At the PBEsol level, the Σ3 (111) symmetric tilt grain boundary about the [11̄0] axis in CsCl-type RuAl, with Ni substituting for Al (1.62 solute atoms per nm²) (remark: not checked against measurements) shows a segregation energy relative to the equivalent site in bulk RuAl (negative if bound), most stable site of -0.34 eV.